Task: estimate the r2SCAN+U result for CaNiNpO6 (C2/c).
Answer: number of 3d electrons per nickel atom in filled states 8.0, barycentre of the filled part of the Ni 3d band referenced to the valence band edge Ev -3.39 eV, number of 6d electrons per neptunium atom in filled states 1.7, barycentre of the filled part of the Np 6d band referenced to the valence band edge Ev -3.90 eV, number of 5f electrons per neptunium atom in filled states 3.5 and barycentre of the filled part of the Np 5f band referenced to the valence band edge Ev -2.23 eV

Task: estimate the r2SCAN+rVV10 result for C8H6Br3NO (Pca21).
Answer: number of 2p electrons per carbon atom in filled states 2.7, barycentre of the filled part of the C 2p band referenced to the valence band edge Ev -4.71 eV, number of 1s electrons per hydrogen atom in filled states 0.7, barycentre of the filled part of the H 1s band referenced to the valence band edge Ev -5.79 eV, number of 2p electrons per oxygen atom in filled states 4.6 and barycentre of the filled part of the O 2p band referenced to the valence band edge Ev -3.48 eV

Q: What does r2SCAN+rVV10 give for Tl3Bi2ScS6 (C2/m)?
A: The number of 6s electrons per thallium atom in filled states is 1.9, the barycentre of the filled part of the Tl 6s band referenced to the valence band edge Ev is -4.59 eV, the number of 6p electrons per thallium atom in filled states is 1.0, the number of 6s electrons per bismuth atom in filled states is 2.0, the barycentre of the filled part of the Bi 6s band referenced to the valence band edge Ev is -10.19 eV and the number of 6p electrons per bismuth atom in filled states is 2.1.

Q: What does DFT (r2SCAN) give for half-Heusler HfCoSb?
A: The number of 5d electrons per hafnium atom in filled states is 3.2, the barycentre of the filled part of the Hf 5d band referenced to the valence band edge Ev is -2.04 eV, the number of 3d electrons per cobalt atom in filled states is 8.1, the barycentre of the filled part of the Co 3d band referenced to the valence band edge Ev is -1.15 eV, the number of 5s electrons per antimony atom in filled states is 1.4 and the barycentre of the filled part of the Sb 5s band referenced to the valence band edge Ev is -9.97 eV.

Task: estimate the DFT (r2SCAN) result for BaCaGe (P4/nmm, #129).
Answer: number of 5p electrons per barium atom in filled states 6.0, barycentre of the filled part of the Ba 5p band referenced to the valence band edge Ev -13.99 eV, number of 4s electrons per germanium atom in filled states 1.7, barycentre of the filled part of the Ge 4s band referenced to the valence band edge Ev -7.13 eV, number of 4p electrons per germanium atom in filled states 4.4 and barycentre of the filled part of the Ge 4p band referenced to the valence band edge Ev -0.87 eV

Q: What does DFT (r2SCAN) give for Be2GeSiN4 (I-4, #82)?
A: The number of 4s electrons per germanium atom in filled states is 0.9, the barycentre of the filled part of the Ge 4s band referenced to the valence band edge Ev is -9.05 eV, the number of 4p electrons per germanium atom in filled states is 1.2, the barycentre of the filled part of the Ge 4p band referenced to the valence band edge Ev is -3.92 eV, the number of 3p electrons per silicon atom in filled states is 1.1 and the barycentre of the filled part of the Si 3p band referenced to the valence band edge Ev is -4.14 eV.

Q: What does r2SCAN+U give for CaCrO(PO4) (C2/c)?
A: The number of 3d electrons per chromium atom in filled states is 4.1, the barycentre of the filled part of the Cr 3d band referenced to the valence band edge Ev is -2.75 eV, the number of 3p electrons per phosphorus atom in filled states is 1.0, the barycentre of the filled part of the P 3p band referenced to the valence band edge Ev is -7.49 eV, the number of 2p electrons per oxygen atom in filled states is 5.1 and the barycentre of the filled part of the O 2p band referenced to the valence band edge Ev is -4.70 eV.

Q: What does DFT (r2SCAN) give for Nb12Al3Sb (Pmmm)?
A: The number of 5p electrons per antimony atom in filled states is 3.4 and the Sb 5p-band center vs. EF (occupied states) is -4.18 eV.

Task: estimate the r2SCAN+U result for Fe3Am(BO3)4 (C2, #5).
Answer: number of 3d electrons per iron atom in filled states 5.6, barycentre of the filled part of the Fe 3d band referenced to the valence band edge Ev -6.97 eV, number of 6d electrons per americium atom in filled states 1.1, barycentre of the filled part of the Am 6d band referenced to the valence band edge Ev -4.73 eV, number of 5f electrons per americium atom in filled states 6.2 and barycentre of the filled part of the Am 5f band referenced to the valence band edge Ev -0.51 eV

Q: What does r2SCAN+rVV10 give for Ba2AgZrTe5 (Cmc21, #36)?
A: The number of 5s electrons per tellurium atom in filled states is 1.8, the Te 5s-band center vs. EF (occupied states) is -10.49 eV, the number of 5p electrons per tellurium atom in filled states is 4.8 and the Te 5p-band center vs. EF (occupied states) is -1.98 eV.

Q: What does DFT (r2SCAN) give for TmV6Sn6 (P6/mmm)?
A: The number of 5p electrons per tin atom in filled states is 2.9 and the Sn 5p-band center vs. EF (occupied states) is -3.03 eV.

Q: What does DFT (r2SCAN) give for Pt2NiGe (Fmmm, #69)?
A: The number of 4p electrons per germanium atom in filled states is 2.7 and the Ge 4p-band center vs. EF (occupied states) is -5.42 eV.

Q: What does DFT (r2SCAN) give for La3CoAl (C2/m, #12)?
A: The number of 3p electrons per aluminum atom in filled states is 2.1 and the Al 3p-band center vs. EF (occupied states) is -1.54 eV.

Task: estimate the DFT (r2SCAN) result for ZrPdCu4 (F-43m).
Answer: number of 4d electrons per zirconium atom in filled states 3.2, Zr 4d-band center vs. EF (occupied states) -2.60 eV, number of 4d electrons per palladium atom in filled states 9.3, Pd 4d-band center vs. EF (occupied states) -3.11 eV, number of 3d electrons per copper atom in filled states 9.7 and Cu 3d-band center vs. EF (occupied states) -3.23 eV

Task: estimate the DFT (r2SCAN) result for Fe2Rh5Al (Pbam).
Answer: number of 3d electrons per iron atom in filled states 6.4, Fe 3d-band center vs. EF (occupied states) -3.65 eV, number of 4d electrons per rhodium atom in filled states 8.4, Rh 4d-band center vs. EF (occupied states) -2.67 eV, number of 3p electrons per aluminum atom in filled states 2.2 and Al 3p-band center vs. EF (occupied states) -3.83 eV

Task: estimate the DFT (r2SCAN) result for Ac2PaSnN5 (Cmc21).
Answer: number of 6d electrons per actinium atom in filled states 1.3, barycentre of the filled part of the Ac 6d band referenced to the valence band edge Ev -2.06 eV, number of 5f electrons per actinium atom in filled states 0.4, barycentre of the filled part of the Ac 5f band referenced to the valence band edge Ev -2.01 eV, number of 6d electrons per protactinium atom in filled states 2.0 and barycentre of the filled part of the Pa 6d band referenced to the valence band edge Ev -2.52 eV

Q: What does r2SCAN+rVV10 give for Y4Sb2PTe (P2/m, #10)?
A: The number of 4d electrons per yttrium atom in filled states is 2.0, the number of 5s electrons per antimony atom in filled states is 1.5, the Sb 5s-band center vs. EF (occupied states) is -9.61 eV, the number of 5p electrons per antimony atom in filled states is 3.9, the Sb 5p-band center vs. EF (occupied states) is -2.69 eV and the number of 3p electrons per phosphorus atom in filled states is 4.1.

Task: estimate the r2SCAN+rVV10 result for C7H18N2O6 (P21).
Answer: number of 2p electrons per carbon atom in filled states 2.7, barycentre of the filled part of the C 2p band referenced to the valence band edge Ev -5.51 eV, number of 1s electrons per hydrogen atom in filled states 0.6, barycentre of the filled part of the H 1s band referenced to the valence band edge Ev -6.04 eV, number of 2p electrons per oxygen atom in filled states 4.8 and barycentre of the filled part of the O 2p band referenced to the valence band edge Ev -3.16 eV

Task: estimate the DFT (r2SCAN) result for Fr3(B12H12)Cl (R-3m, #166).
Answer: number of 2p electrons per boron atom in filled states 2.4, number of 1s electrons per hydrogen atom in filled states 1.0, barycentre of the filled part of the H 1s band referenced to the valence band edge Ev -2.87 eV, number of 3p electrons per chlorine atom in filled states 5.8 and barycentre of the filled part of the Cl 3p band referenced to the valence band edge Ev -0.20 eV

Q: What does DFT (r2SCAN) give for RaSbO2Br (Cmcm)?
A: The number of 5s electrons per antimony atom in filled states is 1.5, the barycentre of the filled part of the Sb 5s band referenced to the valence band edge Ev is -6.52 eV, the number of 5p electrons per antimony atom in filled states is 1.6, the barycentre of the filled part of the Sb 5p band referenced to the valence band edge Ev is -3.47 eV, the number of 2p electrons per oxygen atom in filled states is 5.1 and the barycentre of the filled part of the O 2p band referenced to the valence band edge Ev is -3.03 eV.

Task: estimate the DFT (r2SCAN) result for LiMnO4 (Cmcm).
Answer: number of 3d electrons per manganese atom in filled states 4.7, barycentre of the filled part of the Mn 3d band referenced to the valence band edge Ev -4.37 eV, number of 2p electrons per oxygen atom in filled states 4.6 and barycentre of the filled part of the O 2p band referenced to the valence band edge Ev -2.21 eV

Task: estimate the DFT (r2SCAN) result for NbRu4Ga3 (Pmmm).
Answer: number of 4p electrons per gallium atom in filled states 2.1 and Ga 4p-band center vs. EF (occupied states) -3.86 eV

Task: estimate the DFT (r2SCAN) result for Co2NiGa8 (Cmmm).
Answer: number of 4p electrons per gallium atom in filled states 2.1 and Ga 4p-band center vs. EF (occupied states) -4.04 eV

Q: What does r2SCAN+rVV10 give for Cs2Rb2BeAs2 (R-3m, #166)?
A: The number of 4p electrons per arsenic atom in filled states is 4.4 and the barycentre of the filled part of the As 4p band referenced to the valence band edge Ev is -0.91 eV.

Q: What does DFT (r2SCAN) give for zinc(II) nitrate (Zn(NO3)2) (R-3, #148)?
A: The number of 3d electrons per zinc atom in filled states is 10, the barycentre of the filled part of the Zn 3d band referenced to the valence band edge Ev is -4.40 eV, the number of 2p electrons per nitrogen atom in filled states is 1.8, the barycentre of the filled part of the N 2p band referenced to the valence band edge Ev is -7.95 eV, the number of 2p electrons per oxygen atom in filled states is 4.5 and the barycentre of the filled part of the O 2p band referenced to the valence band edge Ev is -3.44 eV.

Q: What does DFT (r2SCAN) give for Ba20Al5Ru7O44 (Pm, #6)?
A: The number of 5p electrons per barium atom in filled states is 5.9, the Ba 5p-band center vs. EF (occupied states) is -12.24 eV, the number of 3p electrons per aluminum atom in filled states is 0.7, the Al 3p-band center vs. EF (occupied states) is -4.11 eV, the number of 4d electrons per ruthenium atom in filled states is 5.7 and the Ru 4d-band center vs. EF (occupied states) is -4.70 eV.

Task: estimate the DFT (r2SCAN) result for Ni8PtAs2 (Cm, #8).
Answer: number of 4p electrons per arsenic atom in filled states 3.7 and As 4p-band center vs. EF (occupied states) -5.56 eV

Q: What does r2SCAN+rVV10 give for GeIrS4 (C2/m)?
A: The number of 4s electrons per germanium atom in filled states is 1.3, the Ge 4s-band center vs. EF (occupied states) is -8.86 eV, the number of 4p electrons per germanium atom in filled states is 2.2, the number of 5d electrons per iridium atom in filled states is 7.4, the Ir 5d-band center vs. EF (occupied states) is -2.95 eV and the number of 3p electrons per sulfur atom in filled states is 4.4.

Q: What does r2SCAN+rVV10 give for Co2PtNb4Se12 (C2/m)?
A: The number of 3d electrons per cobalt atom in filled states is 7.8, the Co 3d-band center vs. EF (occupied states) is -1.93 eV, the number of 5d electrons per platinum atom in filled states is 8.7, the Pt 5d-band center vs. EF (occupied states) is -3.26 eV, the number of 4d electrons per niobium atom in filled states is 4.1 and the number of 4p electrons per selenium atom in filled states is 4.3.

Q: What does DFT (r2SCAN) give for La3Au4Zn2 (Amm2, #38)?
A: The number of 5d electrons per lanthanum atom in filled states is 2.4, the La 5d-band center vs. EF (occupied states) is -2.57 eV, the number of 4f electrons per lanthanum atom in filled states is 0.2, the La 4f-band center vs. EF (occupied states) is -2.17 eV, the number of 5d electrons per gold atom in filled states is 9.6 and the Au 5d-band center vs. EF (occupied states) is -5.02 eV.

Q: What does DFT (r2SCAN) give for Y4MnOS6 (P63mc)?
A: The number of 3p electrons per sulfur atom in filled states is 4.8 and the barycentre of the filled part of the S 3p band referenced to the valence band edge Ev is -2.51 eV.

Q: What does DFT (r2SCAN) give for Th3As2N2 (C2/m, #12)?
A: The number of 6d electrons per thorium atom in filled states is 2.0, the barycentre of the filled part of the Th 6d band referenced to the valence band edge Ev is -2.84 eV, the number of 5f electrons per thorium atom in filled states is 0.6, the barycentre of the filled part of the Th 5f band referenced to the valence band edge Ev is -1.81 eV, the number of 4s electrons per arsenic atom in filled states is 1.5 and the barycentre of the filled part of the As 4s band referenced to the valence band edge Ev is -9.63 eV.